Calculated properties

## amorphous Si3N4 with 4.3 NH2 and 4.3 NH per nm², reaction [C4H8O]* + Ru(PhEt)(Et-chd) → [C4H8O]Ru(PhEt)* + Et-chd (Ru(PhEt)(Et-chd) = (1-ethyl-1,4-cyclohexadiene)(ethylbenzene)ruthenium) at a full inhibitor layer of butanal (bound by butanal → C4H8O*; 0.9 per nm²), 1.16 nm² cell, gas at 10 Pa
transition-state theory on optB88-vdW//r²SCAN+rVV10 results
remark: not checked against measurements; a spectator ligand has slipped on or left its metal; from a constrained structure, not a true saddle; its edge-sharing tetrahedra may be unusually reactive; one patch of a glass that a learned potential made; the constraint may raise the top; the slab has a lower form; with estimated vibrations
log10 of the forward rate constant from the adsorbed state (s⁻¹) at 250 °C: -19.1

## a-HfO2 with an OH site density of 6.7 sites/nm², reaction O-H* + Hf(NMe2)4 → O-Hf(NMe2)3* + HNMe2 (Hf(NMe2)4 = tetrakis(dimethylamido)hafnium) at a full inhibitor layer of acetylacetone (enol) (bound by Hacac + OH* → C5H7O2* + H2O; 3.3 per nm²), 1.19 nm² cell, gas at 10 Pa
transition-state theory on optB88-vdW//r²SCAN+rVV10 results
remark: not checked against measurements; a surface atom is drawn up, over an unknown barrier; from a constrained structure, not a true saddle; one patch of a glass that a learned potential made; the top may be a constrained point on the way into the layer; the true top may be higher; with estimated vibrations
log10 of the forward rate constant from the adsorbed state (s⁻¹) at 250 °C: -10.3

## pristine TiN(100), reaction Ru(chd)(CO)3 → C9H7O3Ru* + H* (by C-H scission, on the surface's metal atoms; Ru(chd)(CO)3 = tricarbonyl(1,3-cyclohexadiene)ruthenium) at a full inhibitor layer of butanethiol (bound by BuSH → C4H9S* + ½ H2; 5.6 per nm²), less one molecule per cell,, 1.78 nm² cell, gas at 10 Pa
transition-state theory on rev-vdW-DF2//r²SCAN+rVV10 results
remark: not checked against measurements; from a constrained structure, not a true saddle; the reference layer relaxed to a lower form; with estimated vibrations
log10 of the forward rate constant from the adsorbed state (s⁻¹) at 250 °C: -17.8

## a-SiO2 with an OH site density of 4.1 sites/nm², reaction hexyne → C6H10(HO)* (in which the surface's Si-O bond parts, with what it took from the surface in brackets; hexyne = 3-hexyne), 1.45 nm² cell, gas at 10 Pa
transition-state theory on HSE06-D3(BJ)//r²SCAN+rVV10 results
remark: r2SCAN+rVV10 missed its lab check on sticking probabilities; one patch of a glass that a learned potential made; the slab has a lower form; with estimated vibrations
log10 of the forward rate constant from the adsorbed state (s⁻¹) at 250 °C: -8.4

## amorphous Al2O3 (7.2 OH/nm²) after the reaction Ru(dmbd)(CO)3 → Ru(dmbd)(CO)2* + CO, reaction Ru(dmbd)(CO)2* + H2 → Ru(dmbd)(CO)(H2)* + CO (with the co-reactant's H-H bond parted), 1.11 nm² cell, gas at 10 Pa
transition-state theory on rev-vdW-DF2//r²SCAN+rVV10 results
remark: not checked against measurements; one patch of a glass that a learned potential made; the slab has a lower form; with estimated vibrations
log10 of the forward rate constant from the adsorbed state (s⁻¹) at 250 °C: -7.1

## clean (111) facet of Cu, reaction HfCp(NMe2)3 → Hf(C5H5)(NMe2)2* + NMe2* (HfCp(NMe2)3 = (cyclopentadienyl)tris(dimethylamido)hafnium) at a full inhibitor layer of HCOOH (bound by HCOOH → CHO2* + ½ H2; 6.7 per nm²), less one molecule per cell,, 1.48 nm² cell, gas at 10 Pa
transition-state theory on rev-vdW-DF2//r²SCAN+rVV10 results
remark: not checked against measurements; the inhibitors move aside, over an unknown barrier; with estimated vibrations
log10 of the forward rate constant from the adsorbed state (s⁻¹) at 250 °C: 5.2

## clean (0001) facet of Ru, reaction HexSH → C6H13S* + H* (by C-H scission; HexSH = hexanethiol), 1.01 nm² cell, gas at 10 Pa
transition-state theory on rev-vdW-DF2//r²SCAN+rVV10 results
remark: this method missed its lab check on sticking probabilities; a lower path may exist; with estimated vibrations
log10 of the forward rate constant from the adsorbed state (s⁻¹) at 250 °C: 6.7

## clean (110) facet of W, reaction [C5H14NSi]* + HfCp2Cl2 → Cl* + [C5H14NSi]Hf(C5H5)2Cl* (HfCp2Cl2 = dichlorobis(cyclopentadienyl)hafnium) at a full inhibitor layer of (dimethylamino)trimethylsilane (bound by SiMe3(NMe2) → SiC5H14N* + ½ H2; 2.0 per nm²), 1.48 nm² cell, gas at 10 Pa
transition-state theory on rev-vdW-DF2//r²SCAN+rVV10 results
remark: not checked against measurements; the top may be a constrained point on the way into the layer; with estimated vibrations
log10 of the forward rate constant from the adsorbed state (s⁻¹) at 250 °C: 0.0

## clean (110) facet of Mo, reaction MoOF4 → MoF4* + O* at a full inhibitor layer of aniline (bound by aniline → C6H6N* + ½ H2; 2.6 per nm²), 1.54 nm² cell, gas at 10 Pa
transition-state theory on rev-vdW-DF2//r²SCAN+rVV10 results
remark: not checked against measurements; an unconfirmed saddle; each molecule is taken to wait as the bound ion; its electronic state is in doubt; the adsorbed precursor is ionized, so this holds only at about one per cell; with estimated vibrations
log10 of the forward rate constant from the adsorbed state (s⁻¹) at 400 °C: 2.5

## a-Ta2O5 with an OH site density of 4.7 sites/nm², reaction O-H* + Ru(tmm)(CO)3 → O-Ru(CO)3(tmm·H)* (Ru(tmm)(CO)3 = tricarbonyl(trimethylenemethane)ruthenium) at a full inhibitor layer of bis(dimethylamino)dimethylsilane (bound by SiMe2(NMe2)2 + H* → SiC4H12N* + C2H7N; 3.1 per nm²), 1.27 nm² cell, gas at 10 Pa
transition-state theory on rev-vdW-DF2//r²SCAN+rVV10 results
remark: not checked against measurements; an upper limit; from a constrained structure, not a true saddle; one patch of a glass that a learned potential made; the slab has a lower form; the true top may be higher; with estimated vibrations
log10 of the forward rate constant from the adsorbed state (s⁻¹) at 250 °C: -12.5

## pristine C54-TiSi2(001), reaction [C5H4N]* + HfCl4 → Cl* + [C5H4N]HfCl3* at a full inhibitor layer of pyridine (bound by pyridine → C5H4N* + H*; 3.8 per nm²), less one molecule per cell,, 1.57 nm² cell, gas at 10 Pa
transition-state theory on rev-vdW-DF2//r²SCAN+rVV10 results
remark: not checked against measurements; from a constrained structure, not a true saddle; the slab has a lower form; the top may be a constrained point on the way into the layer; with estimated vibrations
log10 of the forward rate constant from the adsorbed state (s⁻¹) at 250 °C: 3.9

## Cu2O(100) with a bridging OH density of 5.6 nm⁻², as a model of the native oxide on Cu, reaction O-H* + Ru(PhEt)(Et-chd) → O-Ru(Et-chd)(PhEt·H)* (Ru(PhEt)(Et-chd) = (1-ethyl-1,4-cyclohexadiene)(ethylbenzene)ruthenium), 1.43 nm² cell, gas at 10 Pa
transition-state theory on rev-vdW-DF2//r²SCAN+rVV10 results
remark: this method missed its lab check on sticking probabilities; a lower path may exist; crowded by its periodic images; with estimated vibrations
log10 of the forward rate constant from the adsorbed state (s⁻¹) at 250 °C: -2.7

## Si(100)-(2×1), with one H on each dimer atom, reaction Si-H* + MoO2Br2 → Si-Br* + MoHO2Br, 1.18 nm² cell, gas at 10 Pa
transition-state theory on HSE06-D3(BJ)//r²SCAN+rVV10 results
remark: r2SCAN+rVV10 missed its lab check on sticking probabilities; with estimated vibrations
log10 of the forward rate constant from the adsorbed state (s⁻¹) at 250 °C: 2.8

## clean (111) facet of Pt, reaction Mo(NtBu)2(NMe2)2 → Mo(NtBu)2(NMe2)* + NMe2* (Mo(NtBu)2(NMe2)2 = bis(tert-butylimido)bis(dimethylamido)molybdenum), 1.07 nm² cell, gas at 10 Pa
transition-state theory on optB88-vdW//r²SCAN+rVV10 results
remark: r2SCAN+rVV10 missed its lab check on sticking probabilities; its electronic state is in doubt; the saddle may be that of another motion
log10 of the forward rate constant from the adsorbed state (s⁻¹) at 250 °C: 9.9

## a-TiO2 with an OH site density of 4.1 sites/nm², reaction C5H13O2Si* + H2O → C5H14O3Si + H* at a full inhibitor layer of trimethoxy(propyl)silane (bound by Si(nPr)(OMe)3 + H* → SiC5H13O2* + CH4O; 2.0 per nm²), 1.46 nm² cell, gas at 10 Pa
transition-state theory on rev-vdW-DF2//r²SCAN+rVV10 results
remark: r2SCAN+rVV10 missed its lab check on layers' densities and losses; one patch of a glass that a learned potential made; the reference surface relaxed to a lower form
log10 of the forward rate constant from the adsorbed state (s⁻¹) at 250 °C: -1.8

## hydroxylated monoclinic ZrO2(-111), with 4.5 bridging OH per nm², reaction O-H* + Ru(EtCp)(NC4H4) → O-Ru(NC4H4)* + EtCpH (Ru(EtCp)(NC4H4) = (ethylcyclopentadienyl)(pyrrolyl)ruthenium), 1.33 nm² cell, gas at 10 Pa
transition-state theory on HSE06-D3(BJ)//r²SCAN+rVV10 results
remark: r2SCAN+rVV10 missed its lab check on sticking probabilities; a higher saddle may lie on the way; with estimated vibrations
log10 of the forward rate constant from the adsorbed state (s⁻¹) at 250 °C: -6.4